transition-state theory on optB88-vdW//r2SCAN+rVV10 predicts that the reaction Ru(tmm)(CO)3 → Ru(tmm)(CO)2* + CO (Ru(tmm)(CO)3 = tricarbonyl(trimethylenemethane)ruthenium) at a full inhibitor layer of aniline (bound by aniline → C6H6N* + H*; 1.7 per nm²) on pristine amorphous HfO₂ (10 Pa gas pressure, 1.19 nm² cell) (remark: not checked against measurements; an unconfirmed saddle; one patch of a glass that a learned potential made; with estimated vibrations) has a log10(r_net / s⁻¹) per site at 150 °C, competing reactions neglected of -13.0, a log10(r_net / s⁻¹) per site at 250 °C, competing reactions neglected of -10.7 and a log10(r_net / s⁻¹) per site at 350 °C, competing reactions neglected of -9.1.
transition-state theory on optB88-vdW//r2SCAN+rVV10 gives Mo(CO)6 adsorbed on a full inhibitor layer of methanethiol (bound by MeSH → CH3S* + ½ H2; 6.2 per nm²), less one molecule per cell, on pristine (100) surface of TiN (1.78 nm² supercell) (remark: not checked against measurements; with estimated vibrations) a log10 of the molecular desorption rate constant in s⁻¹ at 150 °C of 11.9 and a log10 of the molecular desorption rate constant in s⁻¹ at 250 °C of 12.8.